First-principles data

rev-vdW-DF2 gives Hf4VC5(0 0 1) [I4/mmm] (11.2 Å film) an E_vac − EF of 4.3 eV. TM gives a slab model of the (001) surface of Cu2Al (about 8 Å thick ({0001} on the underlying hexagonal axes)) a density of states within about 0.2 eV of the Fermi energy of 0.382 states/eV per atom. HSE06+D3(BJ) predicts that GeS2O8 [C2/m] has a calculated maximum bandgap in the neighbourhood of the Fermi energy of 5.852 eV and a calculated energy separation between the highest filled and lowest empty states of 5.852 eV. HSE06 gives Ag2CrO2(10-10) [P-3m1] (5.0 Å film) an E_vac − EF of 5.0 eV. vdW-DF-cx gives Cd substituting for Ag in La4Au3Ag [Pm] (1 in 4) (remark: doubtful: it includes the strain energy of another functional's geometry) a substitution energy of 0.0 eV. HSE06 gives Cs2LiSb(0 1 0) [Cmcm] (21.8 Å film) an ionisation energy of 2.7 eV. PET-MAD-S 1.6 (machine-learned potential) gives the (100) surface of YZrGe [P4/nmm] (12.4 Å film) a surface energy per unit area of 1.6 J m⁻². PBEsol gives the (100) surface of Ba2Sr4Bi3O2 [I4/mmm] (7.6 Å film) an average nearest-neighbor distance of 2.769 Å, a slab thickness between the outermost nuclei of 5.436 Å and a shortest interatomic contact of 2.475 Å. CAM-B3LYP predicts that a Si-for-P substitution (site 1 of 2) in SrP [P-62m] (1 in 18) has a total magnetization of the cell of 1 Bohr magnetons and a largest local magnetic moment (spin contribution) of 0.165 Bohr magnetons. HSE06 gives neutral interstitial He in SrCuGe [P-6m2] (24-atom cell, from the pure elements) (remark: doubtful: it includes the strain energy of another functional's geometry) a formation enthalpy of 0.9 eV. r2SCAN predicts that the (11-20) surface of SrGa5 [P6/mmm] (9.1 Å film) has an average nearest-neighbor distance of 2.757 Å, a slab thickness between the outermost nuclei of 6.716 Å and a shortest interatomic contact of 2.556 Å. r2SCAN predicts that neutral antisite Au on the Ir sublattice (site 3 of 3) in Ir5AuZn6 [Immm] (24-atom cell) has a mean outward relaxation of the nearest neighbours around the defect of 0.057 Å and a maximum displacement of a host atom from its unrelaxed position of 0.065 Å. HISS predicts that a Pb-for-Bi substitution (site 1 of 2) in MgBiO3 [R3] (25% Pb) has a calculated energy separation between the highest filled and lowest empty states of 1.208 eV, a total magnetization of the cell of 1 Bohr magnetons and a largest local magnetic moment (spin contribution) of 0.194 Bohr magnetons. PBEsol gives Ta4NbW(1 1 0) [P4/mmm] (9.2 Å film) a surface energy per unit area of 2.7 J m⁻². LDA gives a neutral As vacancy (site 2 of 5) in InAl5As5Sb [Cm] (36-atom cell) a calculated energy separation between the highest filled and lowest empty states of 0.000 eV. PBEsol gives MnFe3Co2Si2 [P-4m2] a crystallographic density Dx of 7.767 g cm⁻³, an average nearest-neighbor distance of 2.394 Å, an average nearest-neighbor distance around Mn (CN = 8) of 2.401 Å and an average nearest-neighbor distance around Fe (CN = 8) of 2.395 Å. HSE06 predicts that Y2ScAs2 [P4/mbm] has a density of states within about 0.4 eV of the Fermi energy of 0.583 states/eV per atom. r2SCAN predicts that the (0001) surface of Ta3S4 [P63/m] (6.6 Å film) has an E_vac − EF of 4.3 eV. HSE06 predicts that a slab model of the (0001) surface of CoPd (about 8 Å thick ({111} on the underlying cubic axes), with Pt for the outermost Pd) (remark: doubtful: the run may have ended in a false, metastable or unconverged electronic or spin state) has a total magnetic moment per atom of 1.1 μB per atom. LDA predicts that Ir substituting for Pt in Ca3Pt2In3 [P31m] (1 in 6) (remark: doubtful: it includes the strain energy of another functional's geometry) has a substitution energy of 1.3 eV. PBEsol predicts that a neutral C vacancy in MgTi3C [Pm-3m] (40-atom cell) has a density of states within about 0.4 eV of the Fermi energy of 0.762 states/eV per atom. HSE06 predicts that copper(II) tantalate(1 0 0) [P-1] (3.6 Å film) (remark: not the ground state) has a surface energy per unit area of 0.7 J m⁻². HISS predicts that Ti2PdN(11-20) [R-3m] (7.3 Å film) has a density of states within about 0.2 eV of the Fermi energy of 0.454 states/eV per atom. r2SCANh gives a Ga-for-Sn substitution in Cs2SnCl3Br [I4mm] (1 in 5) a total magnetization of the cell of 1 Bohr magnetons and a largest local magnetic moment (spin contribution) of 0.394 Bohr magnetons. HSE06+D3(BJ) gives Nb2Pt2S6TeSe [Cm] a formation energy from the elements of -0.7 eV atom⁻¹. r2SCAN+rVV10 predicts that a Sn-for-vanadium substitution in Sc3VO7 [C2221] (1 in 4) has a substitution energy of 4.8 eV. RPA@r2SCAN predicts that La2YB6 [R-3m] (remark: doubtful: it includes the strain energy of another functional's geometry) has a formation energy from the elements of -0.3 eV atom⁻¹. HSE06 predicts that Fe3Co [P4/nmm] has a calculated bandgap energy of 0.0 eV. r2SCAN gives a Cd-for-Cu substitution (next to 2 Co, 6 Cu and 6 Ti) in Ti4CoCu3 [P4mm] (1 in 12) a substitution energy of 0.6 eV. HSEsol gives the (100) surface of Hf2B3 [Cmcm] (5.2 Å film) (remark: doubtful: it includes the strain energy of another functional's geometry) a surface energy per unit area of 3.9 J m⁻². LDA predicts that a neutral Cd vacancy (site 1 of 2) in Cd3ZnS2Se2 [Cmm2] (32-atom cell, from the pure elements) has a formation enthalpy of 3.4 eV. HISS gives a Ge-for-Si substitution in Nb5Si2P [Fmmm] (1 in 8) a density of states within about 0.4 eV of the Fermi energy of 0.391 states/eV per atom.